Calculated properties

tetragonal Hf2Zr2C [P4/mmm, no. 123], m/n superlattice, m = 1, n = 1 by DFT-r2SCAN -> volumetric mass density 9.457 g/cm³, average nearest-neighbor distance 2.472 Å, cell length a 4.648 Å, c 4.482 Å, mean bond length at the Zr site for 2-fold coordination 2.324 Å, mean bond length at the Hf site for 2-fold coordination 2.735 Å